According to HSE06, a neutral Cu-on-Zn antisite defect (site 1 of 3) in Y2Cu3Zn4Al in P-4m2 (40 atoms per supercell, pure elements as reference) (remark: doubtful: it includes the strain energy of another functional's geometry) has a defect formation enthalpy ΔHf of 0.4 eV. According to HSE06, a neutral interstitial O atom in Si7CGe6 in R3 (28 atoms per supercell, pure elements as reference) (remark: doubtful: it includes the strain energy of another functional's geometry) has a defect formation enthalpy ΔHf of -2.0 eV. At the SevenNet-l3i5 (machine-learned potential) level, a neutral Sc vacancy in Sc2C in R-3m (36-atom cell, Sc-rich) shows a defect formation enthalpy ΔHf of 2.9 eV. According to BEEF-vdW, a neutral In vacancy (site 8 of 8) in In4P3As in Pm (32-atom cell, from the pure elements) (remark: doubtful: it includes the strain energy of another functional's geometry) has a defect formation enthalpy ΔHf of 3.1 eV. At the SG4 level, a neutral vacancy on the Zr sublattice (next to 1 Sc, 12 Zn and 3 Zr) in ScZr3Zn8 in P3m1 (36 atoms per supercell, pure elements as reference) (remark: doubtful: it includes the strain energy of another functional's geometry) shows a defect formation enthalpy ΔHf of 2.0 eV. According to r2SCAN, a neutral vacancy on the Co sublattice (next to 2 Al, 8 Co and 2 Ni) in Co5Ni2Al5 in C2 (36 atoms per supercell, pure elements as reference) (remark: doubtful: it includes the strain energy of another functional's geometry) has a defect formation enthalpy ΔHf of 1.3 eV. At the MACE-MPA-0+D3(BJ) (machine-learned potential) level, a neutral Se vacancy (site 5 of 6) in Cd5ZnSe6 in P1 (24-atom cell, from the pure elements) shows a defect formation enthalpy ΔHf of 2.6 eV. At the MS1 level, a neutral Zn-on-C antisite defect in Nb4ZnAlC2 in P-6m2 (32 atoms per supercell, pure elements as reference) (remark: doubtful: it includes the strain energy of another functional's geometry) shows a defect formation enthalpy ΔHf of 5.1 eV. According to r2SCAN, a neutral Ge-on-Sb antisite defect in Sc2GeSb2Te7 in P-3m1 (36 atoms per supercell, pure elements as reference) (remark: doubtful: it includes the strain energy of another functional's geometry) has a defect formation enthalpy ΔHf of 0.4 eV. According to HSE06, a neutral vacancy on the Ga sublattice (next to 10 Al and 2 Ga) in Ga5Al7 in C2/m (in the aluminum-rich limit, using a cell of 36 atoms) (remark: doubtful: it includes the strain energy of another functional's geometry) has a defect formation enthalpy ΔHf of 0.3 eV. According to r2SCAN, a neutral vacancy on the Ge sublattice (site 5 of 6) in Ge5Si2 in Imm2 (in the germanium-rich limit, using a cell of 28 atoms) (remark: doubtful) has a defect formation enthalpy ΔHf of 3.0 eV. At the PBEsol level, a neutral vacancy on the Co sublattice (site 3 of 3) in Co7Pd in P-6m2 (in the cobalt-rich limit, using a cell of 24 atoms) shows a defect formation enthalpy ΔHf of 2.0 eV.